At the DFT-PBE level, ZnCdSeTe (space group P3m1) shows a computed band gap of 0.77 eV.
According to revPBE, a two-dimensional crystal of VSSe (bilayer, parallel stacking, Se over V) has a density of states within about 0.2 eV of the Fermi level of 0.487 states/eV per atom, a spin polarisation near the Fermi level of -2.13 % and a largest spin moment on one atom of 0.798 μB.
According to RPBE, a two-dimensional crystal of WSeTe has a computed smallest direct gap of 1.509 eV.
According to LDA+SOC, Re2SSeTe2 (space group P3m1) has a computed band gap of 0.00 eV.
According to PET-OMat-S (machine-learned potential), Ni2Ir2GeSi3 (space group Pm) has an energy of formation of -0.52 eV/atom.
According to DFT-r2SCAN, Zr4C2SeS (space group P-3m1) (2/2 superlattice) has a density of 6.485 g/cm³, a mean distance to the nearest neighbour of 2.437 Å, a lattice constant a of 3.453 Å and a lattice constant c of 24.79 Å.
At the r²SCAN+D3(BJ) level, GaIn3TeSeS2 (space group P3m1) (3/3 superlattice) shows a volume of 28.2 Å³/atom.
According to DFT (LDA), CoIrPt (space group P3m1) (remark: not the ground state) has a density of 18.81 g/cm³, a mean distance to the nearest neighbour of 2.529 Å, a lattice constant a of 2.671 Å, a lattice constant c of 6.378 Å and a mean distance from Pt to its 12 nearest neighbours of 2.681 Å.